{"compound": "zinc-blende HfC", "method": "MACE-MPA-0 (machine-learned potential)", "ΔEf [eV per atom]": -0.38, "experimental value": "HfC (Fm-3m): formation enthalpy = -227 kJ/mol, or -1.176 eV/atom (298 K, combustion calorimetry)"}
{"compound": "RbO", "space_group": "No. 225", "method": "DFT (PBEsol)", "ΔEf [eV per atom]": -0.40, "experimental value": "Rb2O2 (Immm): formation enthalpy = -472 kJ/mol, or -1.223 eV/atom (298 K)"}
{"compound": "Sr₅V₃Cr₂O₁₅", "space_group": "No. 164", "method": "PBE+U", "ΔEf [eV per atom]": -2.81}
{"compound": "ordered Al₀.₅Ga₀.₅N", "space_group": "No. 156", "method": "DFT-LDA", "remark": "doubtful: it includes the strain energy of another functional's geometry", "ΔEf [eV per atom]": -1.19}
{"compound": "Ba3Ti2SnO9", "space_group": "Cmm2", "method": "DFT (PBE)", "remark": "doubtful: it includes the strain energy of another functional's geometry", "ΔEf [eV per atom]": -2.82}
{"compound": "VTiSi₂", "space_group": "No. 47", "method": "SCAN", "ΔEf [eV per atom]": -0.41}
{"compound": "W₃Co₂Ni", "space_group": "No. 164", "method": "DFT (r2SCAN)", "remark": "doubtful: it includes the strain energy of another functional's geometry", "ΔEf [eV per atom]": 0.20}
{"compound": "ZrHfO4", "space_group": "P-4m2", "method": "DFT (PBE)", "ΔEf [eV per atom]": -3.42}
{"compound": "rhombohedral AgBiSe2", "space_group": "R-3m", "method": "PET-MAD-S 1.6 (machine-learned potential)", "ΔEf [eV per atom]": -0.32, "experimental value": "AgBiSe2 (P-3m1): formation enthalpy = -94.1 kJ/mol, or -0.244 eV/atom (298 K, EMF)"}
{"compound": "HfWO₅", "space_group": "No. 107", "method": "LAK", "remark": "doubtful: it includes the strain energy of another functional's geometry", "ΔEf [eV per atom]": -2.86}
{"compound": "Ba₂TiPbO₆", "space_group": "No. 225", "method": "DFT (PBEsol)", "ΔEf [eV per atom]": -2.50}
{"compound": "Al₄PBi₂Sb", "space_group": "No. 156", "method": "vdW-DF-cx", "remark": "doubtful: it includes the strain energy of another functional's geometry", "ΔEf [eV per atom]": -0.05}
{"compound": "SrCaHfZrO6", "space_group": "F-43m", "method": "MACE-MPA-0 (machine-learned potential)", "ΔEf [eV per atom]": -3.38}
{"compound": "Te₂MoO₉", "space_group": "No. 65", "method": "MS2", "remark": "doubtful: it includes the strain energy of another functional's geometry", "ΔEf [eV per atom]": -1.30}
{"compound": "Sn₃As₄", "space_group": "No. 176", "method": "DFT (r2SCAN)", "ΔEf [eV per atom]": 0.14}
{"compound": "In₃P₂As", "space_group": "No. 8", "system": "Cm configuration, 50% heteroatomic pairs", "method": "DFT (r2SCAN)", "ΔEf [eV per atom]": -0.37}